Calculated properties

Formula & Symmetry & Theory & Result \\
\hline
Ba$_3$P$_2$ (barium phosphide) & I$\bar{4}$2d, No. 122 & HSE06 & calculated band gap 0.66 eV \\
AgAsO$_3$ & P$\bar{1}$, No. 2 & r2SCAN & density 5.25 g/cm³; energy above competing phases 52 meV/atom; cohesive energy 3.76 eV/atom \\